{"formula": "MnMoV2", "sg": "P4/mmm", "xc": "LDA (VWN)", "remark": "doubtful: it includes the strain energy of another functional's geometry", "E_mix (ref. VMo and VMn, both Pm-3m) [meV atom⁻¹]": 57.66}